{"formula": "LiCaN", "sg": "Pnma, no. 62", "xc": "diffusion Monte Carlo on cohesion (with LDA's fixed nodes, against r2SCAN)", "DMC correction to E_coh [eV atom⁻¹]": -0.09}
{"formula": "Al3B2P5O20", "sg": "C2, no. 5", "xc": "hybrid DFT (HSE06)", "computed electronic band gap [eV]": 8.15}
{"formula": "Ba2BiNbO6", "sg": "I4/m", "xc": "DFT (r2SCAN)", "ΔHf [eV atom⁻¹]": -2.69}
{"formula": "LaCu2BS4", "sg": "Ama2, no. 40", "xc": "hybrid DFT (HSE06)", "computed electronic band gap [eV]": 2.28}
{"formula": "LiCo2F8", "sg": "P-1, no. 2", "xc": "r2SCAN+U", "max. atomic moment [Bohr magnetons]": 2.96, "volume magnetization μ0M [T]": 0.00, "ferromagnetic stabilization energy relative to the lowest competing magnetic order [meV per magnetic atom]": -28}
{"formula": "Cs2NaAcCl6", "sg": "Fm-3m, no. 225", "xc": "r2SCAN0", "computed electronic band gap [eV]": 7.51}
{"formula": "VOF", "sg": "Pca21, no. 29", "xc": "DFT (PBE)", "V/N [A^3/atom]": 11.0}
{"formula": "Cs2BrCl", "sg": "R-3m, no. 166", "xc": "DFT (r2SCAN)", "V/N [A^3/atom]": 45.9}
{"formula": "orthorhombic Ca5Sb3", "xc": "r2SCAN+rVV10", "theoretical density [g/cc]": 3.82, "energy above the convex hull of competing phases [meV/atom]": -37, "E_coh [eV atom⁻¹]": 3.63}
{"formula": "ZnAl3TiN5", "sg": "P63mc, no. 186", "xc": "PBE-1/2", "difference between the minimum direct gap and the fundamental gap in PBE-1/2 [eV]": 0.27}
{"formula": "BiAlO3", "sg": "Cm, no. 8", "xc": "r2SCAN+rVV10", "ΔHf [eV atom⁻¹]": -2.34}
{"formula": "Ta2O4ICl", "sg": "C2/m, no. 12", "xc": "r2SCAN+rVV10", "compression modulus [GPa]": 60}
{"formula": "Cs3Mn2F9", "sg": "C2, no. 5", "xc": "r2SCAN+U+rVV10", "remark": "the magnetic order is undecided", "max. atomic moment [Bohr magnetons]": 3.22, "volume magnetization μ0M [T]": 0.39, "ferromagnetic stabilization energy relative to the lowest competing magnetic order [meV per magnetic atom]": 0.0}
{"formula": "MnUO4", "sg": "Imma", "experiment": "density = 7.38 g/cm³ (directly measured, about 2% below X-ray density)", "xc": "r2SCAN+U", "theoretical density [g/cc]": 7.57, "energy above the convex hull of competing phases [meV/atom]": 17}
{"formula": "TlCu2Se2", "sg": "I4/mmm", "xc": "r2SCAN+rVV10", "theoretical density [g/cc]": 7.86, "energy above the convex hull of competing phases [meV/atom]": -49, "E_coh [eV atom⁻¹]": 3.52, "total DOS at the Fermi energy [per eV per atom]": 0.43}
{"formula": "Mn2SnO6", "sg": "P42/mnm, no. 136", "xc": "r2SCAN+rVV10", "ΔHf [eV atom⁻¹]": -1.98}
{"formula": "Li7Ir2", "sg": "P-3m1", "xc": "DFT (r2SCAN)", "ΔHf [eV atom⁻¹]": 0.03}
{"formula": "RbNbS3", "sg": "P63mc, no. 186", "xc": "HSEsol", "computed electronic band gap [eV]": 0.89}
{"formula": "CoICl", "sg": "Cc, no. 9", "xc": "r2SCAN+rVV10", "maximum altermagnetic spin splitting [eV]": 0.29, "average altermagnetic spin splitting [eV]": 0.063, "energy gain of the most stable altermagnetic configuration over the lowest non-altermagnetic one [meV per magnetic atom]": 9.5}
{"formula": "La2FeAlO6", "sg": "Cmmm, no. 65", "xc": "r2SCAN+U", "ΔHf [eV atom⁻¹]": -3.23}
{"formula": "Li9Fe5O14", "sg": "P1, no. 1", "xc": "r2SCAN+U", "remark": "the magnetic order is undecided", "max. atomic moment [Bohr magnetons]": 3.90, "volume magnetization μ0M [T]": 0.15, "ferromagnetic stabilization energy relative to the lowest competing magnetic order [meV per magnetic atom]": -27}
{"formula": "K2CuAuCl6", "sg": "P21/c, no. 14", "xc": "an optimally tuned hybrid with spin-orbit coupling", "computed electronic band gap [eV]": 1.58}
{"formula": "RbAu3Te2", "sg": "P-3m1, no. 164", "xc": "r2SCAN+rVV10", "theoretical density [g/cc]": 8.07, "energy above the convex hull of competing phases [meV/atom]": 60, "E_coh [eV atom⁻¹]": 3.22}
{"formula": "EuO(OH)", "sg": "Pmn21, no. 31", "xc": "DFT (r2SCAN)", "theoretical density [g/cc]": 6.60, "energy above the convex hull of competing phases [meV/atom]": 27, "E_coh [eV atom⁻¹]": 4.92}